First-principles data

crystal & system & method & remark & result \\
\hline
freestanding HfO2 membrane with (011) faces and 8 cation layers, derived from the monoclinic P21/c polymorph & 1 HF adsorbed on each surface per 37 Å² cell & r2SCAN+rVV10 & not checked against measurements & percent change in the distance between cation planes 1 and 2 with respect to the bulk (counting inward from each surface and averaging the two) -8.1 %; percent change in the distance between cation planes 2 and 3 with respect to the bulk (counting inward from each surface and averaging the two) 2.8 %; percent change in the distance between cation planes 3 and 4 with respect to the bulk (counting inward from each surface and averaging the two) -1.4 %; percent change in the distance between cation planes 4 and 5 with respect to the bulk (counting inward from each surface and averaging the two) 0.9 % \\
isolated slab with 8 metal-atom layers built from bulk P42/nmc ZrO2 in the (112) orientation & H2O adsorbed on both surfaces at 4 per 37 Å² each, indexed to lattice parameters 3.6, 3.6 and 5.2 Å & r2SCAN+rVV10 & not checked against measurements; it may have no barrier to the lower form; only metastable & percent change in the distance between cation planes 1 and 2 with respect to the bulk (counting inward from each surface and averaging the two) 0.8 %; percent change in the distance between cation planes 2 and 3 with respect to the bulk (counting inward from each surface and averaging the two) 0.2 %; percent change in the distance between cation planes 3 and 4 with respect to the bulk (counting inward from each surface and averaging the two) 1.1 %; percent change in the distance between cation planes 4 and 5 with respect to the bulk (counting inward from each surface and averaging the two) -0.3 % \\
freestanding Hf0.5Zr0.5O2 membrane with (001) faces and 6 cation layers, derived from the monoclinic P21/c polymorph & alternating Hf and Zr planes, 2 HCl adsorbed per 27 Å² cell on each surface & r2SCAN+rVV10 & not checked against measurements; sensitive to the arrangement of H & Δd_1,2/d_bulk (cation layers counted from the higher-vacuum-level face) 1.4 %; Δd_2,3/d_bulk (cation layers counted from the higher-vacuum-level face) 1.0 %; Δd_3,4/d_bulk (cation layers counted from the higher-vacuum-level face) 0.9 %; Δd_4,5/d_bulk (cation layers counted from the higher-vacuum-level face) 1.0 %; Δd_5,6/d_bulk (cation layers counted from the higher-vacuum-level face) 1.3 % \\